DFT results

Y_Hf at the 180° domain wall on (010) in polar orthorhombic Hf₀.₅Zr₀.₅O₂ (space group Pca2_1), with the tetragonal pattern kept and the polar layers in register, cations ordered in planes that alternate along c, at -2% biaxial strain across the polar axis, charge -1, defect at (0, 0, 0) of the non-polar parent's cell, one defect per 53 Å² of wall | r2SCAN+rVV10 | minimum Y bond length at the lowest-energy domain-wall site: 2.19 angstrom | Bader partial charge of the yttrium atom at its most favorable site at the domain wall: 2.25 e | minimum Y bond length in the lower-energy domain: 2.14 angstrom | QB(Y), lower-energy domain: 2.24 e